DFT results

Mg2CdS3 (I4/mmm), (110) surface
functional: r²SCAN
ionization energy: 5.4 eV

Ba3GeO (Pnma), (100) surface
functional: r2SCAN+rVV10
ionization energy: 1.8 eV